r2SCAN-D4//ωB97X-D3(BJ) predicts that the gas-phase dissociative ionization e⁻ + GeCl3(OPh) → GeCl2(OPh)⁺ + Cl + 2 e⁻ (remark: not checked against measurements) has a thermodynamic energy threshold E_thr at 0 K of 11.78 eV. rev-vdW-DF2//r2SCAN+rVV10 gives NH₂ adsorbed on bare wurtzite-phase ZnO(101̄0) (molecular adsorption, coverage 0.75 nm⁻²) (remark: not checked against measurements; a self-trapped state could be lower; the gap nearly closes, so it's sensitive to the cell and method) a binding energy to the surface (negative if bound) of -1.68 eV. transition-state theory on rev-vdW-DF2 on r2SCAN+rVV10 geometries predicts that one Cl2 molecule in densified vitreous SiO₂ (remark: not checked against measurements; the glass is a bond-switching model; for the intact gas, which may also react with the glass; uncertain by an order of magnitude or more; a real film may be far more permeable; in some cells a lower path may be missing) has a log10 of the permeation coefficient in mol/(m·s·Pa) (low-pressure limit, 25 °C, median of 5 cells) of -74.3, a log10 of the permeation coefficient in mol/(m·s·Pa) (low-pressure limit, 200 °C, median of 5 cells) of -53.0, a log10 of the permeation coefficient in mol/(m·s·Pa) (low-pressure limit, 400 °C, median of 5 cells) of -42.1 and a log10 of the permeation coefficient in mol/(m·s·Pa) (low-pressure limit, 900 °C, median of 5 cells) of -31.1. ωB97X-D3(BJ) gives gaseous TaF5(thf)⁻ (doublet, anion of: pentafluoro(tetrahydrofuran)tantalum) a maximum F-Ta-O angle of 178 deg.